r2SCAN on HSE06 geometries run on m-hafnia, point defect Y_Hf, spin-1/2 center with charge 0 and roughly C1 symmetry (remark: a lower, rearranged state exists) finished: N↑ − N↓ summed over all Hf atoms = -0.05 electrons, N↑ − N↓ summed over all O atoms = 1.05 electrons, N↑ − N↓ summed over all Y atoms = -0.01 electrons